| compound | space group | functional | remark | result |
|---|---|---|---|---|
| Ti2TaCo6Al3 | #25 | EAM (force field) | without LO-TO splitting | highest zone-center phonon frequency 350 cm⁻¹ |
| LaLuTa2S8 | #8 | PET-OMat-S (machine-learned potential) | - | volume 23.9 Å³ per atom |